Calculated properties

GGA-PBEsol predicts that marcasite FeS2 [Pnnm] (+1.5% uniaxial strain along [001]) has a d_max from Fe to its first coordination shell of 2.223 Å and a mean transverse normal strain of -0.339 %.
GGA-PBEsol predicts that marcasite-type iron diselenide (at 2 GPa) has a d_max from Fe to its first coordination shell of 2.334 Å and a change in cell volume of -1.379 %.